DFT results

Compound & Symmetry & Method & Rigidity modulus [GPa] & Young modulus [GPa] \\
\hline
hulsite (Fe$_{3}$O$_{2}$(BO$_{3}$)) & - & r²SCAN+U & 62 & 167 \\
lithium vanadium fluoride (Li$_{2}$VF$_{6}$) & P4$_{2}$/mnm, no. 136 & r²SCAN+U & 34 & 85 \\